First-principles data

HSE06 run on 4H-silicon carbide, S_{C}–Oᵢ, 4H polytype, charge +1, spin 1/2, on the quasi-cubic site of C, about C1 symmetry, nucleus: S with 4 Si at 2.17 to 2.30 Å, part of the defect, 5.59 Å from the atom with the most spin (remark: this charge is never the stable one; the isotropic part lacks core polarization) finished: principal ³³S hyperfine value (smallest in size) = 0.42 MHz, principal ³³S hyperfine value (middle in size) = 0.43 MHz, principal ³³S hyperfine value (largest in size) = 0.84 MHz